ωB97X-D3(BJ) gives the reactant complex of the gas-phase ligand exchange WH2Cp2 + Al(N(CH3)2)3 → WH(N(CH3)2)Cp2 + AlH(N(CH3)2)2 (singlet) an Al–H separation for the bond created by the reaction of 1.90 Å and an Al–H Mayer BO (bond made in the reaction) of 0.20.